am-InGaZnO<sub>4</sub>, H that isn't a hydroxyl's at an O vacancy holding two H (charge +1; with a neutral H atom or a hole on O) by LAK on r²SCAN geometries (remark: not checked against measurements; a learned potential made the glass; such forms are almost never the stable ones; some sites aren't minima in HSE06; most sites ionize in HSE06) → isotropic part of the hydrogen-1 hyperfine tensor averaged over 10 sites 481 MHz, minimum isotropic ¹H hyperfine coupling constant over 10 sites 4 MHz, maximum isotropic hfc constant for ¹H (10 sites) 854 MHz, SD (1σ) of ¹H a<sub>iso</sub> over 10 sites 313 MHz, isotropic ¹H hyperfine coupling (mean over the 4 sites where it's bonded to 1 In and 1 Zn) 520 MHz, isotropic ¹H hyperfine coupling (mean over the 4 sites where it's bonded to 2 Zn) 501 MHz